{"formula": "VMoN2", "sg": "P-6m2", "xc": "r2SCAN meta-GGA", "density of states N(E) averaged over approximately E_F ± 0.2 eV [states/eV per atom]": 0.480, "Fermi-surface average of v_F [10⁵ m/s]": 4.204}